Computed values

Si–N bond cleavage in the silicon nitride cluster model Si(OH)F2-NHSiH3 by two HF molecules in aqueous solution, explicit solvation by 3 extra waters, 1 molar etchant in preassociated form, associative channel by ωB97M-V/SMD//B3LYP-D4 (remark: this method missed its lab check) => Gibbs energy of the reactant complex relative to the separated reactants (25 °C) 29.1 kJ/mol, Gibbs energy of the first transition state relative to the separated reactants (Si-F forms and H transfer, 25 °C) 39.0 kJ/mol, Gibbs energy of the first intermediate relative to the separated reactants (adduct, 25 °C) 13.9 kJ/mol, Gibbs energy of the second transition state relative to the separated reactants (H transfer, 25 °C) 14.7 kJ/mol, Gibbs energy of the second intermediate relative to the separated reactants (adduct, 25 °C) -12.9 kJ/mol, Gibbs energy of the product complex relative to the separated reactants (25 °C) -67.2 kJ/mol
the aqueous cleavage of the Hf-O bond of Hf(OH)3-OY(OH)2(H2O) (a cluster model of doped or mixed HfO2) by HF, 3 further explicit waters, etchant at 1 mol/L, a path on which the metal first binds the new group by r2SCAN-D4/SMD//B3LYP-D4 (remark: this method missed its lab check; includes the metal's uptake of water; the metal may hold too few waters; forms with a further bridge, which can be much lower, were left out) => Gibbs energy of the reactant complex relative to the separated reactants (25 °C) -116.2 kJ/mol, Gibbs energy of the second transition state relative to the separated reactants (Hf-O breaks and H transfer, 25 °C) -99.5 kJ/mol, Gibbs energy of the product complex relative to the separated reactants (25 °C) -126.4 kJ/mol
B–N bond cleavage in B(NH2)2–NHB(NH2)2 (cluster model of BN) by aqueous HF2⁻, with 3 extra explicit water molecules and 1 M etchant, via an associative route by PBE0-D3(BJ)/SMD//B3LYP-D4 (remark: this method missed its lab check) => Gibbs energy of the reactant complex relative to the separated reactants (25 °C) 29.7 kJ/mol, Gibbs energy of the first transition state relative to the separated reactants (B-F forms, 25 °C) 64.3 kJ/mol, Gibbs energy of the first intermediate relative to the separated reactants (adduct, 25 °C) 2.8 kJ/mol, Gibbs energy of the second intermediate relative to the separated reactants (adduct, 25 °C) 51.1 kJ/mol, Gibbs energy of the third intermediate relative to the separated reactants (adduct, 25 °C) 31.3 kJ/mol, Gibbs energy of the fourth transition state relative to the separated reactants (B-N breaks, 25 °C) 48.6 kJ/mol
oxidation of the Si-Si linkage in Si(SiH3)(OH)2-SiH3 (a molecular model of silicon) in aqueous media with H2O2 as the oxidant, without additional explicit water molecules, one-step (concerted) oxidation, etchant at 1 M by ωB97M-V/SMD//B3LYP-D4 (remark: this method missed its lab check) => Gibbs energy of the reactant complex relative to the separated reactants (25 °C) 21.5 kJ/mol, Gibbs energy of the product complex relative to the separated reactants (25 °C) -538.7 kJ/mol
aqueous In-O scission with HF as the etching species (InF2(H2O)-OIn(OH)2(H2O) cluster for In2O3), extra explicit waters: 3, etchant: 1 M, path: new group binds to the metal first by LC-ωPBE-D3(BJ)/SMD//B3LYP-D4 (remark: this method missed its lab check; includes the metal's uptake of water; the metal may hold too few waters; forms with a further bridge, which can be much lower, were left out) => Gibbs energy of the reactant complex relative to the separated reactants (25 °C) -74.7 kJ/mol, Gibbs energy of the first transition state relative to the separated reactants (In-F forms, 25 °C) -36.3 kJ/mol, Gibbs energy of the product complex relative to the separated reactants (25 °C) -63.2 kJ/mol
aqueous cleavage of the Si-O bond of Si(OH)3-OGe(OH)3 (a cluster model of SiGe's oxide) by HO2⁻ (keeping its O-O bond), with 3 extra explicit water molecules and 1 M etchant, via an associative route by PBE0-D3(BJ)/SMD//B3LYP-D4 (remark: this method missed its lab check) => Gibbs energy of the reactant complex relative to the separated reactants (25 °C) -25.1 kJ/mol, Gibbs energy of the first transition state relative to the separated reactants (Si-O forms, 25 °C) 17.8 kJ/mol, Gibbs energy of the intermediate relative to the separated reactants (adduct, 25 °C) 2.7 kJ/mol, Gibbs energy of the second transition state relative to the separated reactants (Si-O breaks, 25 °C) 33.9 kJ/mol, Gibbs energy of the product complex relative to the separated reactants (25 °C) -10.6 kJ/mol
the aqueous cleavage of the Si-Ge bond of Si(GeH3)(OH)2-GeH3 (a cluster model of SiGe) by HF, 2 further explicit waters, etchant at 1 mol/L, associative path by r2SCAN-D4/SMD//B3LYP-D4 (remark: this method missed its lab check) => Gibbs energy of the reactant complex relative to the separated reactants (25 °C) 13.2 kJ/mol, Gibbs energy of the first transition state relative to the separated reactants (Si-F forms and 2 H transfers, 25 °C) 49.2 kJ/mol, Gibbs energy of the first intermediate relative to the separated reactants (adduct, 25 °C) 42.8 kJ/mol, Gibbs energy of the second transition state relative to the separated reactants (Si-Ge breaks, 25 °C) 56.7 kJ/mol, Gibbs energy of the second intermediate relative to the separated reactants (with the bond broken and a new group on the center, 25 °C) 44.2 kJ/mol, Gibbs energy of the product complex relative to the separated reactants (25 °C) -95.1 kJ/mol
aqueous reaction Si(NHSiH3)(OH)2-NHSiH3 + H3PO4 + H3O⁺ (Si–N cleavage, silicon nitride cluster model), explicit solvation by 3 extra waters, 1 molar etchant in preassociated form, associative channel by PBE0-D3(BJ)/SMD//B3LYP-D4 (remark: this method missed its lab check) => Gibbs energy of the reactant complex relative to the separated reactants (25 °C) 20.0 kJ/mol, Gibbs energy of the first transition state relative to the separated reactants (Si-O forms, 25 °C) 30.8 kJ/mol, Gibbs energy of the first intermediate relative to the separated reactants (adduct, 25 °C) -3.1 kJ/mol, Gibbs energy of the second intermediate relative to the separated reactants (adduct, 25 °C) 2.8 kJ/mol, Gibbs energy of the second transition state relative to the separated reactants (Si-N breaks, 25 °C) 10.7 kJ/mol, Gibbs energy of the product complex relative to the separated reactants (25 °C) -49.3 kJ/mol
splitting of the Si–F bond in Si(SiH3)3–F (a cluster mimicking Si after halogen-based etching) by molecular water under aqueous conditions, 1 extra explicit H2O, pure water with no added etchant, direct, adduct-free by LC-ωPBE-D3(BJ)/SMD//B3LYP-D4 (remark: this method missed its lab check) => Gibbs energy of the reactant complex relative to the separated reactants (25 °C) 18.0 kJ/mol, Gibbs energy of the transition state relative to the separated reactants (Si-O forms, Si-F breaks and 2 H transfers, 25 °C) 101.9 kJ/mol, Gibbs energy of the product complex relative to the separated reactants (25 °C) 28.4 kJ/mol
the aqueous cleavage of the Si-P bond of SiH2(OH)-PH2 (a cluster model of phosphorus-doped silicon) by water (helped by NH3), 3 further explicit waters, etchant at 1 mol/L, associative path by ωB97M-V/C-PCM//B3LYP-D4 (remark: this method missed its lab check) => Gibbs energy of the reactant complex relative to the separated reactants (25 °C) 21.0 kJ/mol, Gibbs energy of the first transition state relative to the separated reactants (Si-O forms and H transfer, 25 °C) 51.5 kJ/mol, Gibbs energy of the first intermediate relative to the separated reactants (adduct, 25 °C) 36.6 kJ/mol, Gibbs energy of the second transition state relative to the separated reactants (Si-P breaks, 25 °C) 39.6 kJ/mol, Gibbs energy of the second intermediate relative to the separated reactants (with the bond broken and a new group on the center, 25 °C) 10.3 kJ/mol, Gibbs energy of the third transition state relative to the separated reactants (H transfer, 25 °C) 21.4 kJ/mol
Si-N bond breaking by H2F3⁻(aq) in SiCN modeled as a Si(CH2SiH3)(OH)2-NHSiH3 cluster, with 3 extra explicit water molecules and 1 M etchant, via an associative route by ωB97M-V/SMD//B3LYP-D4 (remark: this method missed its lab check) => Gibbs energy of the reactant complex relative to the separated reactants (25 °C) 29.9 kJ/mol, Gibbs energy of the first transition state relative to the separated reactants (Si-F forms, 25 °C) 53.6 kJ/mol, Gibbs energy of the intermediate relative to the separated reactants (adduct, 25 °C) -3.5 kJ/mol, Gibbs energy of the product complex relative to the separated reactants (25 °C) -37.3 kJ/mol
the aqueous cleavage of the Si-O bond of Si(OH)3-OAs(OH)2 (a cluster model of arsenic-doped oxide) by HF with HCl, 3 further explicit waters, etchant at 1 mol/L, its parts already together, associative path by r2SCAN-D4/SMD//B3LYP-D4 (remark: this method missed its lab check) => Gibbs energy of the reactant complex relative to the separated reactants (25 °C) 4.9 kJ/mol, Gibbs energy of the first transition state relative to the separated reactants (Si-F forms and H transfer, 25 °C) 41.0 kJ/mol, Gibbs energy of the first intermediate relative to the separated reactants (adduct, 25 °C) 15.4 kJ/mol, Gibbs energy of the second intermediate relative to the separated reactants (adduct, 25 °C) 34.2 kJ/mol, Gibbs energy of the third intermediate relative to the separated reactants (adduct, 25 °C) 13.4 kJ/mol, Gibbs energy of the fourth transition state relative to the separated reactants (Si-O breaks, 25 °C) 26.0 kJ/mol
the aqueous cleavage of the Si-C bond of Si(OH)3-CH2F (a cluster model of a low-k film, as made or after a plasma) by HF2⁻, 3 further explicit waters, etchant at 1 mol/L, associative path by LC-ωPBE-D3(BJ)/SMD//B3LYP-D4 (remark: this method missed its lab check) => Gibbs energy of the reactant complex relative to the separated reactants (25 °C) 12.8 kJ/mol, Gibbs energy of the first transition state relative to the separated reactants (Si-F forms and H transfer, 25 °C) 43.2 kJ/mol, Gibbs energy of the intermediate relative to the separated reactants (adduct, 25 °C) 34.0 kJ/mol, Gibbs energy of the second transition state relative to the separated reactants (Si-C breaks and H transfer, 25 °C) 142.8 kJ/mol, Gibbs energy of the product complex relative to the separated reactants (25 °C) -101.5 kJ/mol
aqueous cleavage of the Si-O bond of Si(NH2)(OH)2-OSiH3 (a cluster model of silicon oxynitride) by HO2⁻ (keeping its O-O bond), with 3 extra explicit water molecules and 1 M etchant, via an associative route by PBE0-D3(BJ)/SMD//B3LYP-D4 (remark: this method missed its lab check) => Gibbs energy of the reactant complex relative to the separated reactants (25 °C) -10.8 kJ/mol, Gibbs energy of the first transition state relative to the separated reactants (Si-O forms and H transfer, 25 °C) 39.0 kJ/mol, Gibbs energy of the first intermediate relative to the separated reactants (adduct, 25 °C) 8.6 kJ/mol, Gibbs energy of the second transition state relative to the separated reactants (H transfer, 25 °C) 18.4 kJ/mol, Gibbs energy of the second intermediate relative to the separated reactants (adduct, 25 °C) -1.8 kJ/mol, Gibbs energy of the third transition state relative to the separated reactants (Si-O forms, 25 °C) 36.7 kJ/mol
the aqueous cleavage of the Si-N bond of SiF3-N(SiH3)2 (a cluster model of silicon nitride) by H3PO4, 1 further explicit water, etchant at 1 mol/L, associative path by PBE0-D3(BJ)/SMD//B3LYP-D4 (remark: this method missed its lab check) => Gibbs energy of the reactant complex relative to the separated reactants (25 °C) 29.9 kJ/mol, Gibbs energy of the first transition state relative to the separated reactants (Si-O forms, 25 °C) 33.4 kJ/mol, Gibbs energy of the first intermediate relative to the separated reactants (adduct, 25 °C) 16.8 kJ/mol, Gibbs energy of the second transition state relative to the separated reactants (H transfer, 25 °C) 38.7 kJ/mol, Gibbs energy of the second intermediate relative to the separated reactants (adduct, 25 °C) 13.5 kJ/mol, Gibbs energy of the third transition state relative to the separated reactants (Si-N breaks, 25 °C) 27.5 kJ/mol
Hf–O bond cleavage in Hf(OH)3-OHf(OH)3 (a cluster model of HfO2) by H2O2 in aqueous solution with the reagent's O–O bond left intact, extra explicit waters: 3, etchant: 1 M, path: new group binds to the metal first by ωB97M-V/C-PCM//B3LYP-D4 (remark: this method missed its lab check; includes the metal's uptake of water; the metal may hold too few waters; forms with a further bridge, which can be much lower, were left out) => Gibbs energy of the reactant complex relative to the separated reactants (25 °C) -122.3 kJ/mol, Gibbs energy of the first transition state relative to the separated reactants (Hf-O forms, 25 °C) -113.7 kJ/mol, Gibbs energy of the first intermediate relative to the separated reactants (with the bond whole and a new group other than water on the metal, 25 °C) -150.4 kJ/mol, Gibbs energy of the second intermediate relative to the separated reactants (with the bond whole and a new group other than water on the metal, 25 °C) -166.9 kJ/mol, Gibbs energy of the third intermediate relative to the separated reactants (with the bond whole and a new group other than water on the metal, 25 °C) -157.7 kJ/mol, Gibbs energy of the fourth transition state relative to the separated reactants (Hf-O breaks, 25 °C) -95.3 kJ/mol
aqueous cleavage of the Si-N bond of Si(OSi(OH)3)(OH)2-NHSiH3 (a cluster model of nitride with silica on it) by H2F3⁻, with 3 extra explicit water molecules and 1 M etchant, via an associative route by LC-ωPBE-D3(BJ)/SMD//B3LYP-D4 (remark: this method missed its lab check) => Gibbs energy of the reactant complex relative to the separated reactants (25 °C) 16.2 kJ/mol, Gibbs energy of the first transition state relative to the separated reactants (Si-F forms, 25 °C) 41.7 kJ/mol, Gibbs energy of the intermediate relative to the separated reactants (adduct, 25 °C) -19.3 kJ/mol, Gibbs energy of the second transition state relative to the separated reactants (Si-N breaks, 25 °C) -3.6 kJ/mol, Gibbs energy of the product complex relative to the separated reactants (25 °C) -50.3 kJ/mol
aqueous Si-Si bond cleavage of SiH2-Si by HF plus H3O⁺, ten-atom silicon cage capped with H, edge site, as on the (100) face (cluster model), direct reaction with 1 M pre-associated etchant without forming an adduct, 3 extra explicit solvent waters by LC-ωPBE-D3(BJ)/SMD//B3LYP-D4 (remark: this method missed its lab check) => Gibbs energy of the reactant complex relative to the separated reactants (25 °C) 25.6 kJ/mol, Gibbs energy of the transition state relative to the separated reactants (Si-F forms, Si-Si breaks and 4 H transfers, 25 °C) 144.7 kJ/mol, Gibbs energy of the product complex relative to the separated reactants (25 °C) -19.3 kJ/mol
the aqueous cleavage of the Ge-Si bond of Ge(OH)3-SiH3 (a cluster model of SiGe) by water (helped by NH3), 3 further explicit waters, etchant at 1 mol/L, associative path by ωB97M-V/C-PCM//B3LYP-D4 (remark: this method missed its lab check) => Gibbs energy of the reactant complex relative to the separated reactants (25 °C) 14.6 kJ/mol, Gibbs energy of the first transition state relative to the separated reactants (Ge-O forms and H transfer, 25 °C) 40.0 kJ/mol, Gibbs energy of the first intermediate relative to the separated reactants (adduct, 25 °C) 39.8 kJ/mol, Gibbs energy of the second transition state relative to the separated reactants (Ge-Si breaks, 25 °C) 117.4 kJ/mol, Gibbs energy of the second intermediate relative to the separated reactants (with the bond broken and a new group on the center, 25 °C) 112.2 kJ/mol, Gibbs energy of the third transition state relative to the separated reactants (H transfer, 25 °C) 118.0 kJ/mol
Si–Ge bond scission in Si(GeH3)2(OH)-GeH3, a molecular model of SiGe, via acidic hydrolysis with H3O⁺ in water, adduct-free direct pathway, 1 M etchant, 3 added explicit waters by LC-ωPBE-D3(BJ)/SMD//B3LYP-D4 (remark: this method missed its lab check; probably too high, as the hydronium must stay beside the bond) => Gibbs energy of the reactant complex relative to the separated reactants (25 °C) 30.5 kJ/mol, Gibbs energy of the first transition state relative to the separated reactants (Si-O forms, Si-Ge breaks and H transfer, 25 °C) 156.0 kJ/mol, Gibbs energy of the intermediate relative to the separated reactants (with the bond broken and a new group on the center, 25 °C) 136.4 kJ/mol, Gibbs energy of the second transition state relative to the separated reactants (3 H transfers, 25 °C) 138.7 kJ/mol, Gibbs energy of the product complex relative to the separated reactants (25 °C) -31.5 kJ/mol
Si-O bond breaking by H2F3⁻(aq) in SiO2 modeled as a Si(OSiH3)(OH)F-OSiH3 cluster, with 3 extra explicit water molecules and 1 M etchant, via an associative route by ωB97M-V/SMD//B3LYP-D4 (remark: this method missed its lab check) => Gibbs energy of the reactant complex relative to the separated reactants (25 °C) 19.0 kJ/mol, Gibbs energy of the first transition state relative to the separated reactants (Si-F forms, 25 °C) 29.5 kJ/mol, Gibbs energy of the first intermediate relative to the separated reactants (adduct, 25 °C) 14.9 kJ/mol, Gibbs energy of the second intermediate relative to the separated reactants (adduct, 25 °C) 30.9 kJ/mol, Gibbs energy of the third transition state relative to the separated reactants (Si-O breaks, 25 °C) 34.9 kJ/mol, Gibbs energy of the product complex relative to the separated reactants (25 °C) -3.7 kJ/mol
wet-etch step in which aqueous HF2⁻ with NH4⁺ cleaves the Ge-Ge bond of GeH(GeH3)(OH)-GeH3 (cluster model of Ge), direct reaction with 1 M pre-associated etchant without forming an adduct, 3 extra explicit solvent waters by r2SCAN-D4/SMD//B3LYP-D4 (remark: this method missed its lab check) => Gibbs energy of the reactant complex relative to the separated reactants (25 °C) 20.4 kJ/mol, Gibbs energy of the transition state relative to the separated reactants (Ge-F forms, Ge-Ge breaks and H transfer, 25 °C) 132.9 kJ/mol, Gibbs energy of the product complex relative to the separated reactants (25 °C) 5.4 kJ/mol
the aqueous cleavage of the Sc-N bond of ScCl2(H2O)-NHSc(OH)2(H2O) (a cluster model of ScN) by HF with H3O⁺, 3 further explicit waters, etchant at 1 mol/L, its parts already together, a path on which the metal first binds the new group by ωB97M-V/C-PCM//B3LYP-D4 (remark: this method missed its lab check; includes the metal's uptake of water; the metal may hold too few waters; forms with a further bridge, which can be much lower, were left out) => Gibbs energy of the reactant complex relative to the separated reactants (25 °C) -199.0 kJ/mol, Gibbs energy of the first transition state relative to the separated reactants (Sc-F forms, 25 °C) -176.2 kJ/mol, Gibbs energy of the intermediate relative to the separated reactants (with the bond whole and a new group other than water on the metal, 25 °C) -240.7 kJ/mol, Gibbs energy of the product complex relative to the separated reactants (25 °C) -318.2 kJ/mol
wet-etch step in which HF in water breaks the Si-H bond of SiH2(OH)-H, with 3 extra explicit water molecules and 1 M etchant, via an associative route by r2SCAN-D4/SMD//B3LYP-D4 (remark: this method missed its lab check) => Gibbs energy of the reactant complex relative to the separated reactants (25 °C) 14.9 kJ/mol, Gibbs energy of the intermediate relative to the separated reactants (adduct, 25 °C) 45.0 kJ/mol, Gibbs energy of the second transition state relative to the separated reactants (Si-H breaks and H transfer, 25 °C) 45.7 kJ/mol, Gibbs energy of the product complex relative to the separated reactants (25 °C) -82.5 kJ/mol